Simulation summary

CaO [Pm-3m] was studied in diffusion Monte Carlo on cohesion (with LDA's fixed nodes), where its E_coh (DMC) equals 5.00 eV atom⁻¹. When CaO (Fm-3m) is measured, the cohesive energy is 1062.1 kJ/mol (atomization enthalpy from thermochemical formation enthalpies).
Within diffusion Monte Carlo on cohesion (with LDA's fixed nodes), orthorhombic BaBr2 [Pnma, orthorhombic] is found to have an E_coh (DMC) of 4.24 eV atom⁻¹. As measured, it has a cohesive energy of 275.8 kcal/mol.
Al2Ca4Si2O11 [C2, monoclinic] was studied in diffusion Monte Carlo on cohesion (with LDA's fixed nodes), where its E_coh (DMC) equals 6.19 eV atom⁻¹.
AlSiTe [R-3m, rhombohedral] was studied in diffusion Monte Carlo on cohesion (with LDA's fixed nodes), where its E_coh (DMC) equals 3.897 eV atom⁻¹.
Within diffusion Monte Carlo on cohesion (with LDA's fixed nodes), NaCl-type BaO is found to have an E_coh (DMC) of 5.03 eV atom⁻¹. In the lab, BaO (Fm-3m) shows a cohesive energy of 235 kcal/mol (rock salt).
Within diffusion Monte Carlo on cohesion (with LDA's fixed nodes), BN [P63/mmc] is found to have an E_coh (DMC) of 6.85 eV atom⁻¹. In experiments on it, the cohesive energy is 6.6 eV per atom (hexagonal).
Within diffusion Monte Carlo on cohesion (with LDA's fixed nodes), Cs2Ca2TeO6 [R-3] is found to have an E_coh (DMC) of 4.26 eV atom⁻¹.
Within diffusion Monte Carlo on cohesion (with LDA's fixed nodes), SrNaAsS4 [Ama2, orthorhombic] is found to have an E_coh (DMC) of 3.66 eV atom⁻¹.
MgCaSrAs2 [Cmc2_1, orthorhombic] was studied in diffusion Monte Carlo on cohesion (with LDA's fixed nodes), where its E_coh (DMC) equals 3.42 eV atom⁻¹.